DFT results

Calculations on the neutral platinum vacancy (next to 4 Pt and 8 Rh) in Pt3Rh2 [I4/mmm] (45-atom simulation cell, Rh-rich chemical potentials) with GGA-PBEsol yield a defect formation energy of 1.49 eV.

With HSE06 hybrid DFT, we obtain for a neutral C-on-Al antisite in LaMn2Al2C [P4/mmm] (24-atom cell, from the pure elements) (remark: doubtful: it includes the strain energy of another functional's geometry) a defect formation energy of 1.65 eV.

With HSE06 hybrid DFT, we obtain for a neutral C vacancy (site 5 of 7) in Hf4Zr3C7 [R3m] (42-atom cell, from the pure elements) (remark: doubtful: it includes the strain energy of another functional's geometry) a defect formation energy of 0.82 eV.

Calculations on the neutral platinum vacancy (site 3 of 5) in FeIn3Pt12 [P4/mmm] (relative to the pure elements, supercell of 32 atoms) with GGA-PBEsol yield a defect formation energy of 1.34 eV.

With r2SCAN meta-GGA, we obtain for neutral palladium on the lithium site (next to 4 Li and 4 Pd) in Li2PdSb [F-43m] (relative to the pure elements, supercell of 32 atoms) a defect formation energy of 0.97 eV.

With r2SCAN meta-GGA, we obtain for the neutral indium vacancy (site 1 of 2) in In3Sn [P4/mmm] (32-atom simulation cell, In-rich chemical potentials) (remark: doubtful) a defect formation energy of 0.22 eV.

With PET-OMat-S (machine-learned potential), we obtain for the neutral strontium vacancy in AsBeHSr [P4/nmm] (relative to the pure elements, supercell of 32 atoms) a defect formation energy of 4.55 eV.

Calculations on neutral aluminum on the niobium site in AlNbO4 [F-43m] (relative to the pure elements, supercell of 24 atoms) with GGA-PBEsol yield a defect formation energy of 5.22 eV.

With rMS-RPBEl, we obtain for the neutral lanthanum vacancy (14-fold site) in Ge4La3Pd2Pt2 [Immm] (relative to the pure elements, supercell of 33 atoms) (remark: doubtful: it includes the strain energy of another functional's geometry) a defect formation energy of 4.40 eV.

Calculations on the neutral nitrogen vacancy (site 3 of 6) in Mo2N6TaW3 [P3m1] (relative to the pure elements, supercell of 48 atoms) with r2SCAN meta-GGA yield a defect formation energy of 1.30 eV.

Calculations on the neutral oxygen vacancy (next to 1 Hf) in CoHfO8Sr4 [Cmmm] (relative to the pure elements, supercell of 28 atoms) with r2SCAN meta-GGA (remark: doubtful) yield a defect formation energy of 4.91 eV.

Calculations on a neutral C interstitial in CaRhN [P42/mmc] (24-atom cell, from the pure elements) with r2SCAN meta-GGA yield a defect formation energy of 1.72 eV.

With mBEEF, we obtain for a neutral Sb vacancy in Ag3SbSe3 [R-3] (28-atom cell, from the pure elements) (remark: doubtful: it includes the strain energy of another functional's geometry) a defect formation energy of 1.09 eV.

With MACE-MPA-0 (machine-learned potential), we obtain for a neutral O vacancy (4-fold site) in Sr2HfPtO6 [C2/m] (30-atom cell, from the pure elements) a defect formation energy of 3.62 eV.

Calculations on the neutral gallium vacancy (next to 1 Ga and 3 P) in AsGa3P2 [C2/m] (relative to the pure elements, supercell of 36 atoms) with HSE06 hybrid DFT (remark: doubtful: it includes the strain energy of another functional's geometry) yield a defect formation energy of 3.42 eV.

Calculations on the neutral lithium vacancy (site 1 of 2) in AlLi2Se4Tl [I-4] (relative to the pure elements, supercell of 32 atoms) with r2SCAN+D4 yield a defect formation energy of 3.65 eV.

Calculations on a neutral Zn vacancy in MnCoPtZn [F-43m] (32-atom cell, from the pure elements) with MACE-MPA-0 (machine-learned potential) yield a defect formation energy of 2.07 eV.

With GGA-PBEsol, we obtain for a neutral Y vacancy (site 1 of 2) in Y3MoC3 [Cmcm] (28-atom cell, from the pure elements) a defect formation energy of 4.74 eV.

With DFT-LDA, we obtain for a neutral native magnesium interstitial in Cu6MgO8 [Fm-3m] (relative to the pure elements, supercell of 30 atoms) (remark: doubtful: it includes the strain energy of another functional's geometry) a defect formation energy of -1.20 eV.

Calculations on a neutral Mg-on-Au antisite (site 3 of 3) in Sr2MgAu4Ge3 [P-4m2] (30-atom cell, from the pure elements) with GGA-PBEsol yield a defect formation energy of 1.39 eV.

Calculations on the neutral aluminum vacancy (next to 10 Al, 1 Cu and 1 Mo) in Al10CuMo [P-1] (relative to the pure elements, supercell of 36 atoms) with r2SCAN meta-GGA yield a defect formation energy of 0.43 eV.

With MACE-MPA-0 (machine-learned potential), we obtain for a neutral Al vacancy in AlBN2 [P-4m2] (32-atom cell, from the pure elements) a defect formation energy of 5.74 eV.

With GGA-PBEsol, we obtain for a neutral As vacancy in NaScAs2O7 [C2] (33-atom cell, from the pure elements) a defect formation energy of 8.41 eV.

With HSE06 hybrid DFT, we obtain for the neutral phosphorus vacancy in As3Ga6P2Sb [Pmm2] (relative to the pure elements, supercell of 24 atoms) (remark: doubtful: it includes the strain energy of another functional's geometry) a defect formation energy of 3.55 eV.